Calculated properties

At the r2SCAN level, Cd2TiO4 (cadmium titanium oxide) in Fd-3m, #227 shows a density of 6.15 g/cm³, an energy above competing phases of 49 meV/atom and a cohesive energy of 4.73 eV/atom. At the r2SCAN level, intermetallic CaAg4Al2 in I4/mmm, #139 shows a density of 6.73 g/cm³, an energy above competing phases of 14 meV/atom, a cohesive energy of 3.19 eV/atom and a states at Fermi level of 0.29 per eV per atom. At the r²SCAN+rVV10 level, BiZrO4 (bismuth zirconium oxide) in P-1, #2 shows a density of 7.73 g/cm³, an energy above competing phases of 45 meV/atom and a cohesive energy of 5.73 eV/atom. At the r2SCAN level, intermetallic Mg2Au in Pnma, #62 shows a density of 7.20 g/cm³, an energy above competing phases of -10 meV/atom, a cohesive energy of 2.79 eV/atom and a states at Fermi level of 0.34 per eV per atom. According to r2SCAN, Zn16O15Se in Cm, #8 has a density of 5.76 g/cm³, an energy above competing phases of 35 meV/atom and a cohesive energy of 3.70 eV/atom. At the B3LYP level, Ba7TiW8O32 (barium titanium tungsten oxide) in P1, #1 shows a density of 6.03 g/cm³ and an energy above competing phases of 55 meV/atom. At the r²SCAN+rVV10 level, MgGa3As3Te in R3m shows a density of 4.87 g/cm³, an energy above competing phases of 128 meV/atom and a cohesive energy of 3.28 eV/atom. At the r2SCAN level, intermetallic Ru2Ir in Cmcm, #63 shows a density of 15.91 g/cm³, an energy above competing phases of 8 meV/atom, a cohesive energy of 6.62 eV/atom and a states at Fermi level of 0.77 per eV per atom. According to r2SCAN, intermetallic Ti2Ta4Al7 in R-3m, #166 has a density of 7.95 g/cm³, an energy above competing phases of 36 meV/atom, a cohesive energy of 5.46 eV/atom and a states at Fermi level of 0.61 per eV per atom. According to PBEsol, tetragonal YC2 in I4/mmm has a density of 4.64 g/cm³, an energy above competing phases of 87 meV/atom and a states at Fermi level of 0.25 per eV per atom. In experiments on YC2 (I4/mmm), the density is 4.528 g/cm³ (CaC2 type). At the r²SCAN+U+rVV10 level, Mg8Mn3O11 in R-3m shows a density of 4.17 g/cm³ and an energy above competing phases of 14 meV/atom. At the r2SCAN level, CaB2C6 in Cmcm, #63 shows a density of 2.16 g/cm³, an energy above competing phases of 48 meV/atom and a cohesive energy of 6.88 eV/atom.